Calculated properties

* HfSn3S2Se6 (space group P3m1), As substituting for Se (site 3 of 6), 1 in 18: PET-OMat-S+D3(BJ) (machine-learned potential) ΔE_sub 2.22 eV
* NbTaCN (space group Pmm2), W-on-Nb substitution (W_Nb), 1-in-8 replacement: PBE lattice parameter a 2.873 Å, b lattice parameter 3.003 Å, lattice parameter c 5.178 Å, average distance from the dopant site to its 6 nearest neighbors 2.216 Å, change in average atomic volume -0.529 %